Within the mean of r2SCAN and BEEF-vdW, oxygen chemisorbed on a one-atom-thick cobalt overlayer on rhodium on the (0001) face of ruthenium at -4 percent strain is found to have a O adsorption energy at 1/4 ML of -1.39 eV and an energy of swapping the top two layers under oxygen of 0.40 eV/atom.

Within LDA (VASP, on a learned potential's structure, mesh ang: 32), a (10-11) grain boundary in Ru with interstitial Cl at site 2 is found to have a segregation energy per defect of -1.19 eV and a boundary energy of -0.82 J/m².

the silicon migration pathway O–Si(IV)–O at the interface of SiO₂ with (001)-oriented silicon (model B, around site 1, 123° and 150° Si–O–Si angles) under an applied strain of -3.0% was studied in HSE06 (VASP, on relaxed structures, force limit: 0.015), where its energy change in the hop equals -0.840 eV.

phosphorus diffusion via O-Si⁴⁺-O around site 100 in amorphous SiO₂ model A (Si-O-Si bond angles of 144° and 140°) was studied in HSE06 (VASP, on relaxed structures, arrangements: 3), where its formation energy relative to the atom in crystalline Si equals 3.85 eV.

Within the mean of r2SCAN and BEEF-vdW, O_ads on Zr(0001) (O₂ dose 300 L, dosing temperature 600 K) (remark: a bulk oxide is more stable) is found to have an adsorption energy of the last O atoms of -4.82 eV and a mean O adsorption energy of -5.61 eV.

Within PET-MAD (a learned potential, unrelaxed), the Sb_Si defect coordinated to 2 Ge and 2 Si at site 1 in plane 1 of Si₀.₅Ge₀.₅/a-Ti₀.₃₃(Si,Ge)0.67 junction sample 2 is found to have a segregation energy from the bulk of -0.44 eV.

O* on strained Ni(111) (ε = -4.5%) was studied in BEEF-vdW (VASP), where its O adsorption energy at 1/4 ML equals -2.00 eV and its O adsorption energy from 1/4 to 1/2 ML equals -0.62 eV.

Within r2SCAN (VASP, relaxed), Sb for Si in plane 2 (site 1, with 4 Si as neighbours) at a contact of amorphous Pt0.50Si0.50 on Si, sample 4 is found to have a segregation energy from the bulk of -1.00 eV, a shift of the electron barrier of -0.382 eV and a volume added by the dopant of 8.33 Å³.

Within CCSD(T) (PySCF, basis: def2-TZVPD), the insertion reaction of Al(NH₂) with the H₃Si–NH₂ σ bond is found to have a binding energy of the complex of 24.57 kJ/mol.

the Ga-on-Si substitution with 2 Ti and 4 Si neighbours in the film of the a-Ti₀.₅₀Si₀.₅₀-on-Si contact (site 1, sample 6) was studied in r2SCAN (our DFT code, on VASP's structure, k points: 4), where its segregation energy from the bulk equals -0.89 eV and its shift of the electron barrier equals 0.086 eV.

a grain boundary on the (11-22) plane in Ru was studied in LDA (CP2K, unrelaxed, basis: double-ζ polarised, transmission mesh ang: 130), where its specific resistance equals 0.403 fΩ m².

Within r2SCAN (VASP, relaxed, k points: 4), the arsenic impurity occupying germanium site 2 in plane 1, surrounded by 2 Ge and 2 Si, at an amorphous Ti₀.₅₀(Si,Ge)0.50 contact on Si₀.₅Ge₀.₅ (sample 7) is found to have a segregation energy from the bulk of -0.61 eV, a shift of the electron barrier of -0.390 eV and a volume added by the dopant of -0.349 Å³.